1. Pt5NiGe3 in Amm2: DFT-PBEsol mean density of states in a window of roughly ±0.2 eV centred on EF 0.271 states/eV per atom
2. cubic GaZnTi6 in Pm-3, under biaxial strain of +4.5% in the (001) plane: DFT (r2SCAN) mean density of states in a window of roughly ±0.2 eV centred on EF 1.019 states/eV per atom, total energy per atom referenced to zero strain 46.62 meV/atom, mean in-plane stress σ∥ (positive = tensile) 9.783 GPa
3. trigonal MoTi2Se2Te4 in P3m1, cell parameters taken from W2MoSe2Te4: rVV10 mean density of states in a window of roughly ±0.2 eV centred on EF 0.621 states/eV per atom
4. tetragonal ZnNi2Ti3 in P4/mmm, +0.75% [001]/[110] shear strain: DFT (r2SCAN) mean density of states in a window of roughly ±0.2 eV centred on EF 1.252 states/eV per atom, total energy per atom referenced to zero strain 0.135 meV/atom, σ_shear 0.406 GPa
5. cubic Zn6W in Fm-3m: hybrid DFT (HSE06) mean density of states in a window of roughly ±0.2 eV centred on EF 0.293 states/eV per atom
6. W4Ni in I4/m, -3% biaxial strain in the (001) plane, other dimensions held: DFT-PBEsol mean density of states in a window of roughly ±0.2 eV centred on EF 0.790 states/eV per atom, total energy per atom referenced to zero strain 56.76 meV/atom, mean in-plane stress σ∥ (positive = tensile) -21.87 GPa
7. Mo4AlGeC2 in P-6m2, on the lattice of Nb4AlGeC2: DFT (r2SCAN) mean density of states in a window of roughly ±0.2 eV centred on EF 0.585 states/eV per atom, isotropic shear modulus μ (Hill approximation) 75.53 GPa, E_Hill 191.6 GPa, elastic constant C11 231.4 GPa, elastic constant C12 73.67 GPa, elastic constant C13 97.34 GPa
8. tetragonal PbSnPd5 in P4/mmm, cell parameters taken from Pd5SnGe: DFT (r2SCAN) mean density of states in a window of roughly ±0.2 eV centred on EF 0.184 states/eV per atom
9. tetragonal Mg4SrBa3 in P4/mmm, +3% strain along [001], no Poisson relaxation: DFT (LDA) mean density of states in a window of roughly ±0.2 eV centred on EF 0.769 states/eV per atom, stress along the uniaxial loading direction (positive for tension) 0.886 GPa
10. orthorhombic Sn2AgNiPd4 in Pmmm: MS1 mean density of states in a window of roughly ±0.2 eV centred on EF 0.418 states/eV per atom
11. tetragonal AlAgIrNb in P4_2/mmc, cell parameters taken from NbIrCuAl: DFT (r2SCAN) mean density of states in a window of roughly ±0.2 eV centred on EF 0.448 states/eV per atom
12. triclinic AlPdAg5 in P1, at 12 GPa: DFT (LDA) mean density of states in a window of roughly ±0.2 eV centred on EF 0.290 states/eV per atom
13. cubic Ir6TiZr in Fm-3m, +1.6% axial strain in the [001] direction: DFT (LDA) mean density of states in a window of roughly ±0.2 eV centred on EF 0.704 states/eV per atom, total energy per atom referenced to zero strain 2.933 meV/atom, stress along the uniaxial loading direction (positive for tension) 4.276 GPa
14. PtTaS2Se2 in C2/m, on the lattice of HfTaS2Se2: rev-vdW-DF2 mean density of states in a window of roughly ±0.2 eV centred on EF 0.624 states/eV per atom
15. full-Heusler GaCo2Zr: DFT-PBEsol mean density of states in a window of roughly ±0.2 eV centred on EF 0.477 states/eV per atom, avg. Fermi velocity vF 2.960 10⁵ m/s, electron spin polarization in an energy window around EF 60.74 %, isotropic shear modulus μ (Hill approximation) 77.07 GPa, E_Hill 202.9 GPa, elastic constant C11 263.6 GPa
16. tetragonal BiCuAg in I4/mmm, +2.4% axial strain in the [100] direction: hybrid DFT (HSE06) mean density of states in a window of roughly ±0.2 eV centred on EF 0.395 states/eV per atom
17. orthorhombic Co2Pd3 in Cmmm: DFT-PBEsol mean density of states in a window of roughly ±0.2 eV centred on EF 1.019 states/eV per atom, electron spin polarization in an energy window around EF -73.53 %, isotropic shear modulus μ (Hill approximation) 76.14 GPa, E_Hill 203.5 GPa, largest atomic spin magnetic moment 1.980 μ_B, Poisson's ratio from the Hill-averaged bulk and shear moduli 0.336
18. LaRhAl4Si2 in P4/mmm: DFT (r2SCAN) mean density of states in a window of roughly ±0.2 eV centred on EF 0.284 states/eV per atom, isotropic shear modulus μ (Hill approximation) 54.36 GPa, E_Hill 139.3 GPa, elastic constant C11 173.7 GPa, elastic constant C12 72.94 GPa, elastic constant C13 69.95 GPa
19. Sr2RuS4 in I4/mmm: hybrid DFT (HSE06) mean density of states in a window of roughly ±0.2 eV centred on EF 0.259 states/eV per atom
20. tetragonal GaTi3 in I4/mmm: DFT (LDA) mean density of states in a window of roughly ±0.2 eV centred on EF 0.952 states/eV per atom, avg. Fermi velocity vF 2.553 10⁵ m/s
21. orthorhombic Cu2Rh5 in Immm, -2.4% axial strain in the [001] direction: HSE12s mean density of states in a window of roughly ±0.2 eV centred on EF 0.733 states/eV per atom, total energy per atom referenced to zero strain 6.822 meV/atom, stress along the uniaxial loading direction (positive for tension) -7.226 GPa
22. SrCuGa in P63/mmc: DFT-PBEsol mean density of states in a window of roughly ±0.2 eV centred on EF 0.785 states/eV per atom
23. cubic NbBaO3 in Pm-3m, at 12 GPa: r²SCAN+rVV10 mean density of states in a window of roughly ±0.2 eV centred on EF 0.230 states/eV per atom
24. tetragonal CdPd6Sb in P4/mmm, cell parameters taken from Pd6InSb: N12 mean density of states in a window of roughly ±0.2 eV centred on EF 0.643 states/eV per atom
25. orthorhombic NbTa2Ti3Ge4 in Amm2, under biaxial strain of +2% in the (001) plane: DFT-PBEsol mean density of states in a window of roughly ±0.2 eV centred on EF 0.371 states/eV per atom, total energy per atom referenced to zero strain 11.27 meV/atom, mean in-plane stress σ∥ (positive = tensile) 5.845 GPa
26. cubic Cd3SbBr3 in Pm-3m, -3.6% equibiaxial strain in (111), other strain components zero: DFT-PBEsol mean density of states in a window of roughly ±0.2 eV centred on EF 0.164 states/eV per atom, total energy per atom referenced to zero strain 26.74 meV/atom, mean in-plane stress σ∥ (positive = tensile) -4.471 GPa
27. tetragonal Ga5FeTa in P4/mmm: DFT-PBEsol mean density of states in a window of roughly ±0.2 eV centred on EF 0.516 states/eV per atom
28. KRuBi2O6 in R3, -1.2% biaxial strain in the (0001) plane: DFT (LDA) mean density of states in a window of roughly ±0.2 eV centred on EF 0.548 states/eV per atom, electron spin polarization in an energy window around EF -19.44 %, largest atomic spin magnetic moment 0.363 μ_B
29. rhombohedral CuAg3Se2 in R32, -1.5% equibiaxial strain in (11-20), other strain components zero: vdW-DF-C09 mean density of states in a window of roughly ±0.2 eV centred on EF 0.051 states/eV per atom, total energy per atom referenced to zero strain 5.144 meV/atom, mean in-plane stress σ∥ (positive = tensile) -2.753 GPa
30. hexagonal niobium monosulfide in P-6m2, under biaxial strain of -2% in the (10-10) plane: DFT-PBEsol mean density of states in a window of roughly ±0.2 eV centred on EF 0.564 states/eV per atom, avg. Fermi velocity vF 6.005 10⁵ m/s, total energy per atom referenced to zero strain 15.15 meV/atom, mean in-plane stress σ∥ (positive = tensile) -8.037 GPa
31. rhombohedral CuPtBa2 in R3m, under biaxial strain of -2.25% in the (0001) plane: r²SCAN+SOC mean density of states in a window of roughly ±0.2 eV centred on EF 0.913 states/eV per atom, avg. Fermi velocity vF 2.967 10⁵ m/s, total energy per atom referenced to zero strain 9.387 meV/atom, mean in-plane stress σ∥ (positive = tensile) -1.796 GPa
32. tetragonal Co4Cr in I4/m: WC (remark: doubtful: the run may have ended in a false, metastable or unconverged electronic or spin state) mean density of states in a window of roughly ±0.2 eV centred on EF 1.863 states/eV per atom, largest atomic spin magnetic moment 0.000 μ_B